We ran r2SCAN with spin-orbit coupling in second variation on Co2Fe (P-3m1) and found that its r2SCAN m_orb at the site with the largest local moment is 0.043 Bohr magnetons. When Fe6C (P-31m) is calculated with r2SCAN with spin-orbit coupling, self-consistent, the self-consistent r2SCAN magnetocrystalline anisotropy constant K is 3.48 MJ/m³ and the magnetocrystalline anisotropy energy per magnetic site in r2SCAN with self-consistent spin-orbit coupling is 0.281 meV. We ran r2SCANh on Ga20Sr9O34Cl10 (P-3) and found that its magnetic moment per atom is 0.00 Bohr magnetons per atom. We ran r2SCAN+U on Cr6Al13Li9O30 (P-1) and found that its formation energy from the elements is -2.79 eV atom⁻¹. We ran r2SCAN+rVV10 on a (110)-oriented V2BaS5 surface (Pmmn) and found that its γ_surf is 0.49 J m-2. We ran r2SCAN+rVV10 on the (11-20) surface of Hg3Cd4Te6I2 (P3m1) and found that its E_vac − E_VBM is 5.51 eV. When Cu2SnPS4F (P21) is calculated with r2SCAN+rVV10, the calculated minimum vertical gap between the valence and conduction bands is 1.34 eV. When Mo4AlLiO8 (F-43m) is calculated with hybrid DFT (HSE06), the magnetic moment per atom is 0.00 Bohr magnetons per atom. We ran r2SCAN+rVV10 on InNi3P5 (P2/m) (non-spin-polarized) and found that its formation energy from the elements is -0.32 eV atom⁻¹. When Ti2Li2K3F11 (Pmma) is calculated with r2SCAN+U (remark: the magnetic order is undecided), the magnetic moment per atom is 0.06 Bohr magnetons per atom. We ran DFT (r2SCAN) on Mo2N3 (P63/mmc) and found that its magnetic moment per atom is 0.00 Bohr magnetons per atom. We ran DFT (r2SCAN) on the (10-17) surface of NaYS2 (R-3m) and found that its γ_surf is 0.56 J m-2.